{"compound": "Al8 Sc1 V4", "space_group": "I4/mmm, tetragonal", "system": "Ga_Al center (10-fold site), 1 out of 16", "method": "DFT (PBEsol)", "remark": "doubtful: it relaxed to a cell whose proportions differ from the given one's by over 8%", "density of states N(E) averaged over approximately EF ± 0.4 eV [states/eV per atom]": 0.706}